Formula & System & Theory & Remark & Result \\
\hline
surface reaction Al(N(CH3)2)3Cl(ads) → Al(N(CH3)2)2Cl(ads) + N(CH3)2(ads) on aluminum-terminated Ni2Al3(10-11) & - & rev-vdW-DF2 & this method missed its lab check & activation barrier relative to the adsorbed reactant 0.57 eV \\
reaction Rh(hfac)(CO)2* → Rh(CO)2* + hfac* on Rh(211) precovered with 5.6 CO per nm² & 1.78 nm² cell, hfac: hexafluoroacetylacetonate & rev-vdW-DF2 & this method missed its lab check on clean surfaces' barriers; the barrier may be too high, as the path starts above the reactants' lowest state; DFT didn't follow the whole path & activation barrier relative to the adsorbed reactant 1.19 eV; E_TS − E(gas-phase reactant) -1.29 eV \\
the reaction Ru(EtCp)2* → Ru(EtCp)* + (EtCp)* on Al-terminated RuAl(100) precovered with 13.6 H per nm² & 1.61 nm² cell & r2SCAN+rVV10//rev-vdW-DF2 & the same calculation in rev-vdW-DF2 missed its lab check on clean surfaces' barriers; DFT didn't follow the whole path & activation barrier relative to the adsorbed reactant 1.54 eV \\
the reaction Hf(NH2)(HI)I3* → Hf(NH2)I3* + HI* on Hf/N-terminated HfN(100) & - & optB88-vdW//rev-vdW-DF2 & the same calculation in rev-vdW-DF2 missed its lab check; freeing the products takes more than this barrier; only an estimate, as no saddle converged; a reactant or product has no intact minimum & activation barrier relative to the adsorbed reactant 0.15 eV \\
the reaction AlH(dmap)* → AlH* + dmap* on Al-terminated NiAl(100) & dmap: 1-dimethylamino-2-propoxide & optB88-vdW//rev-vdW-DF2 & the same calculation in rev-vdW-DF2 missed its lab check & activation barrier relative to the adsorbed reactant 1.18 eV \\
the reaction Al(CH3CH(CH2)CH3)3Br* → Al(CH3CH(CH2)CH3)2Br* + CH3CH(CH2)CH3* on Al-terminated D023-ZrAl3(110) & - & RPBE//rev-vdW-DF2 & only an estimate, as no saddle converged & activation barrier relative to the adsorbed reactant 0.23 eV \\
reaction Ni(acac)2* → Ni(acac)* + acac* on Ni/Si-terminated NiSi(111) precovered with 7.8 Ni per nm² & 1.54 nm² cell, acac: acetylacetonate & RPBE//rev-vdW-DF2 & the surface itself rearranges; DFT didn't follow the whole path & activation barrier relative to the adsorbed reactant 0.48 eV; E_TS − E(gas-phase reactant) 0.23 eV \\
RuOF4(ads) → RuF4(ads) + O(ads) on Ru(0001) at a CO precoverage of 7.9 nm⁻² & simulation cell of 1.02 nm² in the surface plane & r2SCAN+rVV10//rev-vdW-DF2 & the same calculation in rev-vdW-DF2 missed its lab check on clean surfaces' barriers & activation barrier relative to the adsorbed reactant 0.17 eV; E_TS − E(gas-phase reactant) -4.51 eV; TS energy shift, covered minus clean surface, gas-referenced 0.87 eV \\
reaction Mo((CH3)3CN)2(N(CH3)2)2* → Mo((CH3)3CN)2(N(CH3)2)* + N(CH3)2* on Si-terminated Mo3Si(110) & - & rev-vdW-DF2 & this method missed its lab check; the barrier may be far too high, as the path may not begin at the reactant's lowest pose & activation barrier relative to the adsorbed reactant 0.85 eV \\
the reaction CH3CH2OH* → CH3CH2O* + H* on Ir(111) precovered with 1.9 (Cp) per nm² & 1.61 nm² cell & r2SCAN+rVV10//rev-vdW-DF2 & the same calculation in rev-vdW-DF2 missed its lab check on clean surfaces' barriers; the layer has a lower arrangement that the search missed & activation barrier relative to the adsorbed reactant 0.69 eV; transition-state energy relative to the separately adsorbed products 0.73 eV \\
H2* → 2 H* on Al/Rh-terminated RhAl(110) with 3.0 N(CH3)2 per nm² preadsorbed & simulation cell of 1.01 nm² in the surface plane & RPBE//rev-vdW-DF2 & it may split as it lands & activation barrier relative to the adsorbed reactant 0.02 eV \\
dissociation of Al(Me-amd)I2* to Al(Me-amd)I* and I* on Al/Ir-terminated IrAl(110) & Me-amd: N,N'-dimethylacetamidinate & RPBE//rev-vdW-DF2 & an adsorbate has partly split; the barrier may be too low, as DFT didn't follow the whole path & activation barrier relative to the adsorbed reactant 0.12 eV \\
the reaction CpH* → (Cp)* + H* on Cu(111) & - & r2SCAN+rVV10//rev-vdW-DF2 & the same calculation in rev-vdW-DF2 missed its lab check & activation barrier relative to the adsorbed reactant 0.57 eV; E_TS − E(gas-phase reactant) -0.41 eV \\
the reaction Sc(Me-amd)Cp2* → Sc(CH3NC(CH3)NCH2)Cp2* + H* on Al/Sc-terminated Al3Sc(111) precovered with 2.0 Me-amd per nm² & 2.03 nm² cell, Me-amd: N,N'-dimethylacetamidinate & RPBE//rev-vdW-DF2 & the reactant is unbound in this method, so this means little & activation barrier relative to the adsorbed reactant 1.22 eV \\
bond scission in Co(CH2CHCH2)(CO)3* giving Co(CO)3* and CH2CHCH2* on the Si-terminated (111) facet of CoSi2 bearing 16.1 Si adatoms per nm² & simulation cell of 1.49 nm² in the surface plane & optB88-vdW//rev-vdW-DF2 & the same calculation in rev-vdW-DF2 missed its lab check on clean surfaces' barriers & activation barrier relative to the adsorbed reactant 1.17 eV; E_TS − E(gas-phase reactant) 0.12 eV \\
reaction TaH2(NH3)Cp2* → TaH(NH3)Cp2* + H* on N-terminated ε-TaN(10-11) & - & rev-vdW-DF2 & this method missed its lab check; an adsorbate's ring lies on the surface, and has nearly left its metal & activation barrier relative to the adsorbed reactant 0.56 eV \\
the reaction SiCH3* → CH3* + Si* on Si/Ti-terminated C54-TiSi2(131) (axes a < b < c) & - & r2SCAN+rVV10//rev-vdW-DF2 & the same calculation in rev-vdW-DF2 missed its lab check & activation barrier relative to the adsorbed reactant 0.70 eV \\
dissociation of adsorbed SiIOH into adsorbed SiOH and I on Mo/Si-terminated tetragonal MoSi2(110) & - & rev-vdW-DF2 & this method missed its lab check; the saddle has no imaginary mode on a rigid slab & activation barrier relative to the adsorbed reactant 0.00 eV \\
elementary step CH3C(C)CH* → CH3CC* + CH* over Al/Cu-terminated CuAl2(101) (θ phase) & - & r2SCAN+rVV10//rev-vdW-DF2 & the same calculation in rev-vdW-DF2 missed its lab check & activation barrier relative to the adsorbed reactant 1.59 eV \\
elementary step CH3CH2I* → CH3CHI* + H* on O-covered Mo(110) with 10.7 preadsorbed O atoms per nm² & simulation cell of 1.12 nm² in the surface plane & r2SCAN+rVV10//rev-vdW-DF2 & the same calculation in rev-vdW-DF2 missed its lab check on clean surfaces' barriers; the layer has a lower arrangement that the search missed; the layer rearranges into a higher form than its reference, and a lower one may exist; further bonds break past the saddle & activation barrier relative to the adsorbed reactant 1.18 eV \\
reaction HfCp2Cl2* → HfCpCl2* + (Cp)* on Si-terminated HfSi(210) (axes b < c < a) & - & r2SCAN+rVV10//rev-vdW-DF2 & the same calculation in rev-vdW-DF2 missed its lab check; DFT didn't follow the whole path & activation barrier relative to the adsorbed reactant 1.01 eV; E_TS − E(gas-phase reactant) -1.08 eV \\
the reaction H2* → 2 H* on Ru/Si-terminated CsCl-type RuSi(110) precovered with 14.4 Si per nm² & 0.97 nm² cell & optB88-vdW//rev-vdW-DF2 & the same calculation in rev-vdW-DF2 missed its lab check on clean surfaces' barriers & activation barrier relative to the adsorbed reactant 0.91 eV; E_TS − E(gas-phase reactant) 0.84 eV \\
reaction SiCl4* → SiCl3* + Cl* on Si-terminated PtSi(011) (axes b < a < c) precovered with 5.7 Cl per nm² & simulation cell of 1.58 nm² in the surface plane & RPBE//rev-vdW-DF2 & the surface itself rearranges; the barrier may be too high, as the path starts above the reactants' lowest state; the saddle has no imaginary mode on a rigid slab; the layer rearranges into a higher form than its reference, and a lower one may exist; the reactant is unbound in this method, so this means little & activation barrier relative to the adsorbed reactant 3.46 eV \\
SiH3Cl(ads) → SiH2Cl(ads) + H(ads) on TaSi2(10-12) (Si termination, Br precoverage 7.9 nm⁻²) & simulation cell of 1.53 nm² in the surface plane & optB88-vdW//rev-vdW-DF2 & the same calculation in rev-vdW-DF2 missed its lab check on clean surfaces' barriers; the surface itself rearranges; an adsorbed state may be short-lived; the layer has a lower arrangement that the search missed; may include a further rebuilding of the surface & activation barrier relative to the adsorbed reactant 1.27 eV \\
SiCl4* → SiCl3* + Cl* step on Si-terminated t-WSi2(112) at a CH3 precoverage of 4.8 nm⁻² & simulation cell of 1.24 nm² in the surface plane & rev-vdW-DF2 & this method missed its lab check on clean surfaces' barriers; only an estimate, as no saddle converged & activation barrier relative to the adsorbed reactant 1.66 eV; E_TS − E(gas-phase reactant) 1.41 eV \\
step AlH(CH3)I* → AlHI* + CH3* on the (001) surface of η2-CuAl (b < c < a) with Al/Cu termination & - & r2SCAN+rVV10//rev-vdW-DF2 & the same calculation in rev-vdW-DF2 missed its lab check & activation barrier relative to the adsorbed reactant 0.93 eV; E_TS − E(gas-phase reactant) -1.42 eV \\
reaction Ti(CH2)(CH3)Cp2* → Ti(CH3)Cp2* + CH2* on Si/Ti-terminated Ti5Si3(0001) & - & RPBE//rev-vdW-DF2 & a bond is so stretched that an adsorbate may be little more than its pieces; the program warned about an electronic state; an adsorbate's ring lies on the surface, and has nearly left its metal; the barrier may be far too high, as the path may not begin at the reactant's lowest pose & activation barrier relative to the adsorbed reactant 0.31 eV \\
the reaction Ti(CH3)Cp2* → TiCp2* + CH3* on N/Ti-terminated TiN(100) & - & optB88-vdW//rev-vdW-DF2 & the same calculation in rev-vdW-DF2 missed its lab check; the barrier may be far too high, as the path may not begin at the reactant's lowest pose & activation barrier relative to the adsorbed reactant 1.39 eV \\
the reaction SiHBr3* → SiHBr2* + Br* on Si-terminated ZrSi2(021) (axes c < a < b) & - & r2SCAN+rVV10//rev-vdW-DF2 & the same calculation in rev-vdW-DF2 missed its lab check; the saddle is mainly another motion than the bond's breaking & activation barrier relative to the adsorbed reactant 0.19 eV; E_TS − E(gas-phase reactant) -0.30 eV \\
reaction SiHCl3* → SiHCl2* + Cl* on Si-terminated IrSi(011) (axes b < a < c) precovered with 19.1 Ir per nm² & simulation cell of 1.57 nm² in the surface plane & rev-vdW-DF2 & this method missed its lab check on clean surfaces' barriers; the surface itself rearranges; it may split as it lands; the saddle is mainly another motion than the bond's breaking & activation barrier relative to the adsorbed reactant 0.22 eV \\
the reaction SiHCl3* → SiHCl2* + Cl* on Co/Si-terminated CoSi(100) precovered with 13.7 Si per nm² & 1.17 nm² cell & RPBE//rev-vdW-DF2 & the saddle is mainly another motion than the bond's breaking; the reactant is unbound in this method, so this means little & activation barrier relative to the adsorbed reactant 0.93 eV \\